Simulation summary

According to DFT-PBEsol, SrPtO3 (space group Cmcm) (remark: doubtful) has an orientationally averaged electronic relative permittivity εr,∞ of 7.421, an average κL at 300 K of 25.51 W/m·K, a lattice thermal conductivity (κxx + κyy + κzz)/3 at 300 K with one isotope per element of 25.84 W/m·K and a n∞ (orientational average) of 2.724.

At the r2SCAN+D3(BJ) level, MgAu2Se4 (space group I41/a) (remark: doubtful) shows an orientationally averaged electronic relative permittivity εr,∞ of 14.93 and a n∞ (orientational average) of 3.863.

At the SG4 level, FrScO2 (space group P63/mmc) shows an orientationally averaged electronic relative permittivity εr,∞ of 4.978, a n∞ (orientational average) of 2.231 and a double refraction (ne − no) of -0.127.

According to r2SCAN+D3(BJ), Ga4CO4 (space group I-4) has an orientationally averaged electronic relative permittivity εr,∞ of 4.088, a n∞ (orientational average) of 2.022 and a double refraction (ne − no) of 0.043.

According to r2SCAN+D3(BJ), Ba5OSe4 (space group Immm) has an orientationally averaged electronic relative permittivity εr,∞ of 4.730 and a n∞ (orientational average) of 2.175.

According to r2SCAN+D3(BJ), MgZn2S3 (space group Cmc21) has an orientationally averaged electronic relative permittivity εr,∞ of 4.766 and a n∞ (orientational average) of 2.183.

According to r2SCAN+D3(BJ)-ATM, sodium alanate (NaAlH4) (space group Cmcm) has an orientationally averaged electronic relative permittivity εr,∞ of 2.720 and a n∞ (orientational average) of 1.649.

At the DFT-r2SCAN level, FrTl2NbSe2S2 (space group Fmm2) shows an orientationally averaged electronic relative permittivity εr,∞ of 5.656 and a n∞ (orientational average) of 2.378.

According to DFT-PBEsol, BaCu2S2 (space group I41/amd) has an orientationally averaged electronic relative permittivity εr,∞ of 6.227 and a n∞ (orientational average) of 2.495.

According to r2SCAN+D3(BJ), tellurium trioxide (TeO3) (space group Pnna) has an orientationally averaged electronic relative permittivity εr,∞ of 3.789 and a n∞ (orientational average) of 1.947.

According to DFT-PBEsol, KVOBr3Cl (space group P1) (+0.75% biaxial strain in the (001) plane) (remark: doubtful) has an orientationally averaged electronic relative permittivity εr,∞ of 4.938 and a n∞ (orientational average) of 2.222.

According to DFT-PBEsol, ordered Mo0.5W0.5O3 (space group Pma2) (remark: doubtful) has an orientationally averaged electronic relative permittivity εr,∞ of 6.030 and a n∞ (orientational average) of 2.456.

At the DFT-r2SCAN level, ordered Sc0.5Ga0.5N (space group P1) shows an orientationally averaged electronic relative permittivity εr,∞ of 5.998 and a n∞ (orientational average) of 2.449.

At the DFT-PBEsol level, BeCd2ZnTe4 (space group R3m) (remark: doubtful) shows an orientationally averaged electronic relative permittivity εr,∞ of 8.634, a phonon thermal conductivity κph in the plane normal to c at 300 K of 4.478 W/m·K, a phonon thermal conductivity along the c-axis at 300 K of 2.608 W/m·K and a n∞ (orientational average) of 2.938.

At the DFT-r2SCAN level, ordered CuAlSe0.5S1.5 (space group Pm) shows an orientationally averaged electronic relative permittivity εr,∞ of 4.317 and a n∞ (orientational average) of 2.078.

At the SG4 level, Sr2AuO2Br (space group R-3m) shows an orientationally averaged electronic relative permittivity εr,∞ of 3.942, a n∞ (orientational average) of 1.985 and a double refraction (ne − no) of -0.002.

At the DFT-PBEsol level, ordered AgBSe0.5Te1.5 (space group C2) (+1.5% equibiaxial strain in (001)) (remark: doubtful) shows an orientationally averaged electronic relative permittivity εr,∞ of 11.44 and a n∞ (orientational average) of 3.382.

At the r2SCAN+D3(BJ) level, Sr2HfS4 (space group Pbam) (uniaxial strain ε = +1% along [010]) shows an orientationally averaged electronic relative permittivity εr,∞ of 5.370 and a n∞ (orientational average) of 2.317.

At the r2SCAN+D3(BJ) level, LaAuOSe (space group P4/nmm) (remark: doubtful) shows an orientationally averaged electronic relative permittivity εr,∞ of 8.411 and a n∞ (orientational average) of 2.900.

According to DFT-PBEsol, AgCu2VSe4 (space group P-42m) (remark: doubtful) has an orientationally averaged electronic relative permittivity εr,∞ of 8.225 and a n∞ (orientational average) of 2.868.

At the r2SCAN+D3(BJ)-ATM level, Cd4SnSiO8 (space group I-4) (on the lattice of Zn4SnSiO8) (remark: doubtful) shows an orientationally averaged electronic relative permittivity εr,∞ of 4.042 and a n∞ (orientational average) of 2.010.

According to DFT-PBEsol, KRbCl2F2 (space group Cmcm) has an orientationally averaged electronic relative permittivity εr,∞ of 2.655 and a n∞ (orientational average) of 1.629.

At the DFT-PBEsol level, ordered In0.2Ga0.4Al0.4P (space group I-4m2) (remark: doubtful) shows an orientationally averaged electronic relative permittivity εr,∞ of 9.764, an average κL at 300 K of 28.88 W/m·K, a phonon thermal conductivity κph in the plane normal to c at 300 K of 34.51 W/m·K, a lattice thermal conductivity (κxx + κyy + κzz)/3 at 300 K with one isotope per element of 29.47 W/m·K and a n∞ (orientational average) of 3.125.

According to DFT-r2SCAN, La3YIn4O12 (space group Pm) has an orientationally averaged electronic relative permittivity εr,∞ of 4.421 and a n∞ (orientational average) of 2.103.